{"formula": "wurtzite-stannite Cu₂ZnGeS₄", "case": "boron atom occupying a germanium lattice site, site fraction 1/4", "xc": "PBEsol", "substitution energy [eV]": 0.2}
{"formula": "InAl₅N₃P₃", "sg": "No. 156", "xc": "optB88-vdW", "density of states within about 0.4 eV of the Fermi level [states/eV per atom]": 0.082}
{"formula": "Nb3Mo3CN5", "sg": "P3m1", "case": "neutral C-on-N antisite (site 5 of 5), 48-atom cell", "xc": "PBEsol", "density of states within about 0.4 eV of the Fermi level [states/eV per atom]": 0.428}
{"formula": "Ni3Pt", "sg": "P63/mmc", "xc": "r²SCAN", "density of states within about 0.4 eV of the Fermi level [states/eV per atom]": 1.136, "spin polarisation near the Fermi level [%]": -73.01, "shear modulus (Hill average) [GPa]": 77.90, "Young's modulus (Hill average) [GPa]": 207.2, "elastic constant C11 [GPa]": 330.2, "elastic constant C12 [GPa]": 154.7}
{"formula": "Au4InSn2", "sg": "Pbam", "xc": "r2SCAN+rVV10", "remark": "doubtful", "density of states within about 0.4 eV of the Fermi level [states/eV per atom]": 0.294}
{"formula": "YZnAsO", "sg": "R-3m", "xc": "SevenNet-0 (machine-learned potential)", "bulk modulus [GPa]": 82}
{"formula": "ε-InSe", "case": "palladium atom occupying a selenium lattice site (site 1 of 2), site fraction 1/16", "xc": "r2SCAN+rVV10", "substitution energy [eV]": 1.7}
{"formula": "TaMo2CrN2", "sg": "P4mm", "case": "Pb substituting for Ta, 1 in 4", "xc": "MS0", "remark": "doubtful: it includes the strain energy of another functional's geometry", "substitution energy [eV]": 6.6}